DFT results

compound; case; functional; a_iso(¹⁴N) [MHz]; ¹⁴N anisotropic hyperfine constant b (A∥ = a + 2b) [MHz]; CQ(¹⁴N) [MHz]; Voronoi spin population of the atom [electrons]; s-projected spin magnetization within the atom's PAW sphere [electrons]; p-projected spin magnetization within the atom's PAW sphere [electrons]
AlN; Co on the Al site (Co_{Al}), charge +1, spin 5/2, about C3v symmetry, nucleus: N with 4 Al at 1.88 to 1.91 Å, 3.08 Å from the atom with the most spin; hybrid DFT (HSE06); -0.36; 0.14; 0.00; 0.003; -0.001; 0.003